HSE06 hybrid DFT gives Ru3WGe4 (R3) a calculated E_g of 0.0 eV. HSE12s predicts that HfSn2PtS8 (C2/m) has a calculated E_g of 1.6 eV. HSEsol gives 6R-TaSe2 (R3m) (+1% biaxial strain parallel to (0001)) an electronic DOS in a window of about ±0.2 eV centered on the Fermi energy of 0.493 states/eV per atom. In experiments on unstrained MnCoGe (Ni2In type, P63/mmc), the saturation moment per atom is 0.92 μB. r2SCAN meta-GGA predicts that MnCoGe (P63/mmc) (uniaxial ε_[11-20] = -2.25%, ε_⊥ = 0) has a net magnetization of 1.4 μ_B/atom. GGA-PBEsol predicts that CoNi2Cu3Al6 (Pm) has an electronic DOS in a window of about ±0.4 eV centered on the Fermi energy of 0.316 states/eV per atom, a near-E_F spin polarization of -1.73 % and a largest atomic spin magnetic moment of 0.178 Bohr magnetons. rVV10 predicts that C20H18F2N2O4 (P-1) has a cell volume per atom of 9 Å^3/atom. HSE06 hybrid DFT predicts that GdScP2 (R-3m) has an electronic DOS in a window of about ±0.2 eV centered on the Fermi energy of 0.076 states/eV per atom, a near-E_F spin polarization of 19.63 % and a largest atomic spin magnetic moment of 6.885 Bohr magnetons. r2SCAN meta-GGA gives Ti2Ni4InGa (P4/mmm) a lowest Γ-point phonon frequency excluding acoustic modes (imaginary reported as negative) of 82.68 cm-1. GGA-PBEsol gives NbNiGe (Pnma) an electronic DOS in a window of about ±0.4 eV centered on the Fermi energy of 0.613 states/eV per atom. MACE-MPA-0 (machine-learned potential) predicts that Ti6CuGa2 (P-62m) (remark: without LO-TO splitting) has an ω_max(Γ) of 232 cm-1. GGA-PBEsol gives Ni5AgIn9 (P31m) an electronic DOS in a window of about ±0.4 eV centered on the Fermi energy of 0.304 states/eV per atom. GGA-PBEsol gives InFeGaF6 (C2) a formation energy per atom of -2.1 eV/atom.